Calculated properties

Calculations on an ordered monolayer of the thiol C2H6S (R-SH → RS* + ½ H2, R = ethyl) on bare Cu(111) (4.55 molecules per nm², 1 per cell) with optB88-vdW on rev-vdW-DF2 geometries (remark: not checked against measurements; without the metal adatoms that real thiolates bind) yield a reaction energy per molecule (from the uncoated surface and the gas, negative if favourable) of -1.25 eV. With rev-vdW-DF2, we obtain for an ordered monolayer of the amine C18H39N (R-NH2 → RNH2*, R = octadecyl) on (110) face of bare tungsten (3.54 × 10¹⁴ molecules/cm², 1 per cell) (remark: not checked against measurements) a reaction energy per molecule (from the uncoated surface and the gas, negative if favourable) of -2.71 eV, a reaction energy per area (from the uncoated surface and the gas, negative if favourable) of -9.6 eV/nm² and a work function of the uncoated surface of 5.07 eV. With BEEF-vdW on rev-vdW-DF2 geometries, we obtain for an ordered monolayer of the thiol C12H26S (R-SH → RS* + H*, R = dodecyl, H* on a surface anion) on bare α-Al2O3(0001) (5.11 molecules per nm², 1 per cell) (remark: not checked against measurements) a reaction energy per molecule (from the uncoated surface and the gas, negative if favourable) of -1.78 eV. Calculations on an ordered monolayer of the alkyne C12H5F17 (R-C≡CH → RCC* + ½ H2, R = 1H,1H,2H,2H-perfluorodecyl) on bare Mo(110) (2.86 molecules per nm², 1 per cell) with r²SCAN+rVV10 on rev-vdW-DF2 geometries (remark: not checked against measurements) yield a reaction energy per molecule (from the uncoated surface and the gas, negative if favourable) of -4.49 eV and a work function of the uncoated surface of 4.76 eV. With rev-vdW-DF2, we obtain for an ordered monolayer of the thiol C2H6S (R-SH → RS* + H*, R = ethyl, H* on a surface anion) on bare m-HfO2(-111) surface (4.58 × 10¹⁴ molecules/cm², 2 per cell) (remark: not checked against measurements; protons moved, so the layer isn't quite the equation's product) a reaction energy per molecule (from the uncoated surface and the gas, negative if favourable) of -1.29 eV and a reaction energy per area (from the uncoated surface and the gas, negative if favourable) of -5.9 eV/nm². With BEEF-vdW on rev-vdW-DF2 geometries, we obtain for an ordered monolayer of the carboxylic acid C13H26O2 (R-COOH → RCOO* + ½ H2, R = dodecyl) on bare TiN(100) surface (3.2 × 10¹⁴ molecules/cm², 2 per cell) (remark: not checked against measurements) a reaction energy per molecule (from the uncoated surface and the gas, negative if favourable) of -2.82 eV and a work function of the uncoated surface of 3.14 eV. With rev-vdW-DF2, we obtain for an ordered monolayer of the sulfonic acid C12H26O3S (R-SO3H → RSO3* + H*, R = dodecyl, H* on a surface anion) on bare Cu2O(111) surface (4.84 × 10¹⁴ molecules/cm², 3 per cell) (remark: not checked against measurements; a non-stoichiometric surface may be more stable; not every molecule is bonded to the surface; protons moved, so the layer isn't quite the equation's product; includes a rearrangement of the surface) a reaction energy per molecule (from the uncoated surface and the gas, negative if favourable) of -2.49 eV and a reaction energy per area (from the uncoated surface and the gas, negative if favourable) of -12.1 eV/nm².